According to HSE06 on r²SCAN geometries, N-substituted 3C-SiC (F-43m) at a doping level of 1.5×10²¹ atoms/cm³ (3.12% of C lattice positions) (periodic dopants in the neutral charge state, lattice vectors of the r2SCAN-relaxed undoped host, spin-orbit effects omitted) (remark: not checked against measurements) has a number of free electrons donated by each dopant atom of 1 and a calculated undoped host band gap of 2.223 eV.